DFT results

HSE run on polar orthorhombic (Pca21) ZrO2 with Gd on 12.5% of the cation sites, Ti on 6.25% of the cation sites and compensating vacancies on 3.12% of the O sites, stress-free, one quasi-random Zr26Gd4Ti2O62 cell (remark: not checked against measurements; the polar phase is strongly distorted) finished: Hill bulk modulus = 200 GPa, Hill shear modulus = 88 GPa
r2SCAN+rVV10 run on m-phase Hf0.5Zr0.5O2 (P21/c), P dopant at 12.5% of cation sites, compensating cation vacancies at 3.12% of cation sites, relaxed lattice parameters and positions (zero stress), one Zr14Hf13P4O64 SQS, no configurational averaging (remark: not checked against measurements) finished: Hill bulk modulus = 186 GPa, Hill shear modulus = 77 GPa
r²SCAN run on polar orthorhombic (Pca21) ZrO2 with Y on 12.5% of the cation sites and Nb on 12.5% of the cation sites, relaxed lattice parameters and positions (zero stress), one Zr24Y4Nb4O64 SQS, no configurational averaging (remark: not checked against measurements) finished: Hill bulk modulus = 168 GPa, Hill shear modulus = 94 GPa
r2SCAN+rVV10 run on polar orthorhombic (Pca21) ZrO2 with Y on 6.25% of the cation sites, Si on 3.12% of the cation sites and compensating vacancies on 1.56% of the O sites, stress-free, one quasi-random Zr29Y2SiO63 cell (remark: not checked against measurements) finished: Hill bulk modulus = 201 GPa, Hill shear modulus = 90 GPa
r2SCAN+rVV10 run on tetragonal (P42/nmc) Hf0.5Zr0.5O2 with Mg on 6.25% of the cation sites and compensating vacancies on 3.12% of the O sites, stress-free, one quasi-random Hf15Zr15Mg2O62 cell (remark: not checked against measurements; the tetragonal cell is distorted, and is tetragonal only on average) finished: Hill bulk modulus = 186 GPa, Hill shear modulus = 71 GPa
r2SCAN+rVV10 run on polar o-ZrO2 co-doped with cation-site Ga (12.5%) and anion-site F (6.25%), relaxed lattice parameters and positions (zero stress), one Zr28Ga4O60F4 SQS, no configurational averaging (remark: not checked against measurements; uncertain, as one strain is very soft) finished: Hill bulk modulus = 185 GPa, Hill shear modulus = 83 GPa
r2SCAN+rVV10 run on vacancy-compensated N-doped tetragonal HfO2 (P42/nmc), with N on 6.25% of anion sites and vacancies on 3.12% of O sites, σ = 0, Hf32O58N4 supercell (remark: not checked against measurements; the tetragonal cell is distorted, and is tetragonal only on average) finished: Hill bulk modulus = 210 GPa, Hill shear modulus = 74 GPa
GGA-PBEsol run on Y,Si-codoped polar orthorhombic (Pca2_1) HfO2 with Y on 6.25% and Si on 3.12% of the cation sites and compensating vacancies on 1.56% of the O sites, relaxed lattice parameters and positions (zero stress), one Hf29Y2SiO63 SQS, no configurational averaging (remark: not checked against measurements) finished: Hill bulk modulus = 201 GPa, Hill shear modulus = 95 GPa
GGA-PBEsol run on ZrO2 (polar orthorhombic Pca2₁) doped with Co on 9.38% of the cation sublattice and charge-balanced by vacancies on 4.69% of O sites, relaxed lattice parameters and positions (zero stress), one Zr29Co3O61 SQS, no configurational averaging (remark: not checked against measurements; the gap is narrow, which makes responses unsure) finished: Hill bulk modulus = 195 GPa, Hill shear modulus = 80 GPa
r²SCAN run on HfO2 (polar orthorhombic Pca2₁) doped with Al on 12.5% of the cation sublattice and charge-balanced by vacancies on 3.12% of O sites, relaxed lattice parameters and positions (zero stress), one Hf28Al4O62 SQS, no configurational averaging (remark: not checked against measurements; a more distorted form of the stress-free polar phase is lower; uncertain, as one strain is very soft) finished: Hill bulk modulus = 162 GPa, Hill shear modulus = 75 GPa
HSE run on titanium-doped HfO2 in the polar Pca2_1 phase, Ti on 18.8% of cation sites, relaxed lattice parameters and positions (zero stress), one Hf26Ti6O64 SQS, no configurational averaging (remark: not checked against measurements; uncertain, as one strain is very soft) finished: Hill bulk modulus = 76 GPa, Hill shear modulus = 66 GPa
HSE run on Hf0.5Zr0.5O2 (polar orthorhombic Pca2₁) doped with Mn on 9.38% of the cation sublattice and charge-balanced by vacancies on 4.69% of O sites, relaxed lattice parameters and positions (zero stress), one Zr15Hf14Mn3O61 SQS, no configurational averaging (remark: not checked against measurements) finished: Hill bulk modulus = 191 GPa, Hill shear modulus = 84 GPa
GGA-PBEsol run on orthorhombic Pca2_1 Hf0.5Zr0.5O2:Y (6.25% of cation sites) with compensating vacancies on 1.56% and additional uncompensated vacancies on 1.56% of the O sites, relaxed lattice parameters and positions (zero stress), one Hf15Zr15Y2O62 SQS, no configurational averaging (remark: not checked against measurements) finished: Hill bulk modulus = 204 GPa, Hill shear modulus = 97 GPa
GGA-PBEsol run on ZrO2 (polar orthorhombic Pca2₁) doped with Sm on 12.5% of the cation sublattice and charge-balanced by vacancies on 3.12% of O sites, relaxed lattice parameters and positions (zero stress), one Zr28Sm4O62 SQS, no configurational averaging (remark: not checked against measurements; a more distorted form of the stress-free polar phase is lower) finished: Hill bulk modulus = 199 GPa, Hill shear modulus = 83 GPa
GGA-PBEsol run on polar orthorhombic (Pca21) HfO2 with In on 12.5% of the cation sites and Ta on 12.5% of the cation sites, relaxed lattice parameters and positions (zero stress), one Hf24In4Ta4O64 SQS, no configurational averaging (remark: not checked against measurements) finished: Hill bulk modulus = 200 GPa, Hill shear modulus = 104 GPa
HSE run on polar orthorhombic (Pca21) ZrO2 with Ce on 6.25% of the cation sites, stress-free, one quasi-random Zr30Ce2O64 cell (remark: not checked against measurements) finished: Hill bulk modulus = 206 GPa, Hill shear modulus = 104 GPa
r2SCAN+rVV10 run on tetragonal Hf0.5Zr0.5O2 in P42/nmc with Al at 6.25% and Si at 3.12% of the cation sites and O vacancies at 1.56% of the O sites for charge neutrality, relaxed lattice parameters and positions (zero stress), one Zr15Hf14Al2SiO63 SQS, no configurational averaging (remark: not checked against measurements; the tetragonal cell is distorted, and is tetragonal only on average) finished: Hill bulk modulus = 184 GPa, Hill shear modulus = 54 GPa
DFT-LDA run on polar orthorhombic (Pca21) ZrO2 with La on 12.5% of the cation sites and Nb on 12.5% of the cation sites, relaxed lattice parameters and positions (zero stress), one Zr24La4Nb4O64 SQS, no configurational averaging (remark: not checked against measurements; uncertain, as one strain is very soft) finished: Hill bulk modulus = 182 GPa, Hill shear modulus = 81 GPa
r2SCAN+rVV10 run on Li-substituted m-phase ZrO2 (P21/c) with a Li cation fraction of 6.25% and a compensating O-vacancy fraction of 4.69%, relaxed lattice parameters and positions (zero stress), one Zr30Li2O61 SQS, no configurational averaging (remark: not checked against measurements) finished: Hill bulk modulus = 184 GPa, Hill shear modulus = 82 GPa
r²SCAN run on cerium-doped Pca2_1 ZrO2 (12.5% of cation sites) with the dopants filling neighbouring cation planes perpendicular to the polar c axis successively, σ = 0, Zr28Ce4O64 supercell (remark: not checked against measurements) finished: Hill bulk modulus = 200 GPa, Hill shear modulus = 96 GPa
r2SCAN+rVV10 run on Nd-substituted m-phase HfO2 (P21/c) with a Nd cation fraction of 18.8% and a compensating O-vacancy fraction of 4.69%, relaxed lattice parameters and positions (zero stress), one Hf26Nd6O61 SQS, no configurational averaging (remark: not checked against measurements) finished: Hill bulk modulus = 164 GPa, Hill shear modulus = 79 GPa
HSE run on polar orthorhombic (Pca21) Hf0.5Zr0.5O2 with In on 3.12% of the cation sites and Ta on 3.12% of the cation sites, relaxed lattice parameters and positions (zero stress), one Hf15Zr15InTaO64 SQS, no configurational averaging (remark: not checked against measurements) finished: Hill bulk modulus = 209 GPa, Hill shear modulus = 112 GPa
r²SCAN run on Pca2_1 HfO2:Si with 6.25% Si on the cation sublattice and 1.56% uncompensated O vacancies on the O sublattice, relaxed lattice parameters and positions (zero stress), one Hf30Si2O63 SQS, no configurational averaging (remark: not checked against measurements) finished: Hill bulk modulus = 193 GPa, Hill shear modulus = 93 GPa
r2SCAN+rVV10 run on tetragonal HfO2 in P42/nmc with La at 12.5% and Ge at 6.25% of the cation sites and O vacancies at 3.12% of the O sites for charge neutrality, relaxed lattice parameters and positions (zero stress), one Hf26La4Ge2O62 SQS, no configurational averaging (remark: not checked against measurements; the tetragonal cell is distorted, and is tetragonal only on average) finished: Hill bulk modulus = 202 GPa, Hill shear modulus = 74 GPa